Simulation summary

- (101)-oriented BeCoRhO4 surface (P4122), without spin polarization: r²SCAN work function 4.6 eV
- dicobalt phosphide (Co2P) (Fm-3m): r²SCAN density 7.43 g/cm³, energy above competing phases -95 meV/atom, cohesive energy 4.73 eV/atom, states at Fermi level 0.44 per eV per atom; vs experimental value: Co2P (Pnma): density = 7.55 g/cm³ (X-ray)
- CsCu2NbSe2S2 (Ama2): HSE calculated least direct gap 2.61 eV
- PtSbAs (Pnma): LDA bulk modulus 94 GPa